DFT results

| compound | system | functional | remark | result |
|---|---|---|---|---|
| decomposition of chemisorbed or physisorbed CCHCHCHCC to surface-bound CCCHCHCC and H on Al/Ni-terminated NiAl(110) | - | optB88-vdW//rev-vdW-DF2 | the same calculation in rev-vdW-DF2 missed its lab check | transition-state energy relative to the adsorbed reactant 1.12 eV |
| the reaction CCC* → C2* + C* on Ir(211) | - | rev-vdW-DF2 | this method missed its lab check; the barrier may be too low, as DFT didn't follow the whole path | transition-state energy relative to the adsorbed reactant 1.30 eV |
| decomposition of the BN adsorbate to B and N adatoms on aluminum-terminated Al3Ti(110) | - | optB88-vdW//rev-vdW-DF2 | the same calculation in rev-vdW-DF2 missed its lab check | transition-state energy relative to the adsorbed reactant 1.14 eV |
| reaction Cu(hfac)2* → Cu(CF3C(O)CC(CF3)O)(hfac)* + H* on Al-terminated θ-CuAl2(001) precovered with 15.9 Al per nm² | 1.83 nm² cell, hfac: hexafluoroacetylacetonate | RPBE//rev-vdW-DF2 | it may split as it lands; only an estimate, as no saddle converged | transition-state energy relative to the adsorbed reactant 2.40 eV |
| splitting of surface-bound SiH2Cl2 into adsorbed SiHCl2 and one hydrogen adatom on the silicon-terminated (111) face of C54-structure TiSi2 precovered with 8.8 extra silicon atoms per square nanometer | surface cell area 1.36 nm² | optB88-vdW//rev-vdW-DF2 | the same calculation in rev-vdW-DF2 missed its lab check on clean surfaces' barriers | transition-state energy relative to the adsorbed reactant 0.97 eV; reverse activation barrier from the separately adsorbed products 1.45 eV; energy of the activated complex relative to the reactant in the gas phase 0.52 eV |
| SiCl3N(CH3)2* dissociation to SiCl2N(CH3)2* + Cl* over the hexagonal MoSi2(10-11) surface with Si termination | - | RPBE//rev-vdW-DF2 | the saddle is mainly another motion than the bond's breaking; the reactant is unbound in this method, so this means little | transition-state energy relative to the adsorbed reactant 1.24 eV |
| ring-to-chain isomerization of adsorbed C6 on Ru(10-15) | chain-C6: a chain of bare carbon atoms, ring-C6: a ring of bare carbon atoms | RPBE//rev-vdW-DF2 | - | transition-state energy relative to the adsorbed reactant 0.40 eV |
| splitting of surface-bound N2H4 into surface-bound NH2NH and one hydrogen adatom on the (001) face of beta-Mo2N terminated by molybdenum and nitrogen | - | RPBE//rev-vdW-DF2 | - | transition-state energy relative to the adsorbed reactant 0.67 eV; energy of the activated complex relative to the reactant in the gas phase -0.17 eV |
| the reaction RuCp2* → Ru(cyclo[CCHCHCHCH])(Cp)* + H* on Ru/Si-terminated CsCl-type RuSi(110) | - | RPBE//rev-vdW-DF2 | the barrier may be too low, as DFT didn't follow the whole path; the reactant is unbound in this method, so this means little | transition-state energy relative to the adsorbed reactant 0.67 eV |
| the reaction Ni(cyclo[CCHCHCHCH])(NO)* → Ni(NO)* + cyclo[CCHCHCHCH]* on Ni/Si-terminated NiSi(111) | - | RPBE//rev-vdW-DF2 | - | transition-state energy relative to the adsorbed reactant 0.72 eV |
| the reaction NH3* → NH2* + H* on Mo(110) precovered with 1.7 PhEt per nm² | 1.75 nm² cell, PhEt: ethylbenzene | r²SCAN+rVV10//rev-vdW-DF2 | the same calculation in rev-vdW-DF2 missed its lab check on clean surfaces' barriers; the search may have missed a lower arrangement of the layer | transition-state energy relative to the adsorbed reactant 0.70 eV; reverse activation barrier from the separately adsorbed products 1.77 eV |
| the reaction TiNI* → TiI* + N* on N/Ti-terminated TiN(100) | - | RPBE//rev-vdW-DF2 | - | transition-state energy relative to the adsorbed reactant 3.29 eV |
| Ir(CH2CHCH)* dissociation to Ir* + CH2CHCH* over Al/Ir-terminated IrAl(110) | - | optB88-vdW//rev-vdW-DF2 | the same calculation in rev-vdW-DF2 missed its lab check | transition-state energy relative to the adsorbed reactant 1.24 eV |
| scission of surface-bound CHC(O)CCHCHC into surface-bound CCHCHCCO and CH on Rh(211) | - | RPBE//rev-vdW-DF2 | - | transition-state energy relative to the adsorbed reactant 0.73 eV |
| the reaction CNH2* → NH2* + C* on Al-terminated RuAl(100) | - | rev-vdW-DF2 | this method missed its lab check | transition-state energy relative to the adsorbed reactant 0.65 eV |
| the reaction CNH* → NH* + C* on Si-terminated TiSi(210) (axes b < c < a) | - | rev-vdW-DF2 | this method missed its lab check | transition-state energy relative to the adsorbed reactant 1.24 eV |
| dissociation of Ti(CH3C(CH2)CH3)Cl3* into TiCl3* and CH3C(CH2)CH3* on Al-terminated γ-TiAl(110) | - | RPBE//rev-vdW-DF2 | - | transition-state energy relative to the adsorbed reactant 0.31 eV |
| dissociation of adsorbed SiCl into adsorbed Cl and Si on Cu(111) | - | rev-vdW-DF2 | this method missed its lab check | transition-state energy relative to the adsorbed reactant 0.59 eV |
| surface decomposition of SiFI* to SiF* + I* on the Si termination of Mo3Si(110) | - | r²SCAN+rVV10//rev-vdW-DF2 | the same calculation in rev-vdW-DF2 missed its lab check | transition-state energy relative to the adsorbed reactant 0.22 eV |
| OH dissociation step (OH* → H* + O*) on IrSi(011) with Si termination in the b < a < c setting | - | rev-vdW-DF2 | this method missed its lab check | transition-state energy relative to the adsorbed reactant 1.43 eV |
| reaction CoCp(CO)2* → Co(cyclo[CCHCHCHCH])(CO)2* + H* on Co/Si-terminated CoSi(100) | - | optB88-vdW//rev-vdW-DF2 | the same calculation in rev-vdW-DF2 missed its lab check | transition-state energy relative to the adsorbed reactant 0.24 eV; energy of the activated complex relative to the reactant in the gas phase -2.03 eV |
| the reaction Al(CH3)ClI* → AlClI* + CH3* on Al/Sc-terminated Al3Sc(111) | - | r²SCAN+rVV10//rev-vdW-DF2 | the same calculation in rev-vdW-DF2 missed its lab check | transition-state energy relative to the adsorbed reactant 0.98 eV; energy of the activated complex relative to the reactant in the gas phase -1.17 eV |
| SiBr3CH3* → SiBr2CH3* + Br* on W(110) | - | optB88-vdW//rev-vdW-DF2 | the same calculation in rev-vdW-DF2 missed its lab check | transition-state energy relative to the adsorbed reactant 0.07 eV; energy of the activated complex relative to the reactant in the gas phase -0.88 eV |
| the reaction TaCp(CO)2* → TaCp(CO)* + CO* on Al-terminated Al3Ta(110) | - | optB88-vdW//rev-vdW-DF2 | the same calculation in rev-vdW-DF2 missed its lab check | transition-state energy relative to the adsorbed reactant 0.60 eV |